Calculated properties

With DFT-r2SCAN, we obtain for an In atom (bonded to 6 O at 2.10 to 2.42 Å) in amorphous phase of In-Ga-Zn-O with 2:1:1 cation stoichiometry (defect-free, quenched sample 6) (remark: such values missed their lab check, which had only other elements; a learned potential made the glass; the sign means little, as η is near 1) a C_Q (e²qQ/h) of ¹¹⁵In of -244 MHz and a quadrupolar asymmetry parameter η_Q of 0.96.